Within r2SCAN, the (010) Al2 Ga1 In2 P5 surface (Cm) (6.0 Å thin film) (remark: doubtful: it includes the strain energy of another functional's geometry) is found to have a specific surface energy of 0.91 J/m2.
Within PBEsol, a neutral Na vacancy defect in Ag2 Na1 (Fd-3m) (supercell size: 24 atoms) is found to have an electronic density of states near the Fermi level (within about 0.4 eV) of 0.275 states/eV per atom.
Within PBEsol, an Al atom occupying a Ni lattice site in rammelsbergite (NiAs2) (Pnnm) (dopant: Al, 12.5%) is found to have an electronic density of states near the Fermi level (within about 0.4 eV) of 0.365 states/eV per atom.
Neutral antisite As on the Ga sublattice (next to 1 As and 3 P) in As3 Ga2 In4 P3 (P1) (supercell size: 24 atoms) was studied in PBE, where its avg. 1NN radial relaxation around the defect (+ outward, − inward) equals 0.092 Å and its displacement d_max of the most displaced host atom equals 0.159 Å.
The (110) surface of B2 HfRu (Pm-3m) (11.3 Å film) was studied in PW91+SOC, where its electronic density of states near the Fermi level (within about 0.2 eV) equals 0.593 states/eV per atom.
Cu1 Ni1 S8 Zn2 (P-1) was studied in revTPSS, where its theoretical E_gap equals 0.00 eV.
YSc4AlN6 (Pm) was studied in PW91 (remark: doubtful: it includes the strain energy of another functional's geometry), where its energy of mixing ΔE_mix (reference states: YSc5N6 and YAl5N6, both in space group P2/m) equals 51.94 meV/atom.
Neutral antisite Re on the Si sublattice (6-fold site) in Re1 Si1 Ti1 (P-62m) (supercell size: 27 atoms) was studied in r2SCAN, where its electronic density of states near the Fermi level (within about 0.4 eV) equals 0.341 states/eV per atom.